First-principles data

formula, case, functional, remark, frozen-host frequency of the lowest-lying of the three vibrational modes of the phosphorus atom [cm-1], "P vibrational frequency (second highest of three modes, frozen lattice) [cm-1]", highest of the three P normal-mode frequencies in a rigid host [cm-1]
P at a subsurface interstitial site of the Si-terminated C49-TiSi₂(021) surface, "axes a < c < b, 1.2 P atoms/nm², most stable site up to 2.37 Å deep", rev-vdW-DF2, "the real surface would probably be partly covered by its own adatoms; a host atom moved far off its site; metastable, as a structure with a displaced host atom lies over 1 eV lower", 186, 355, 392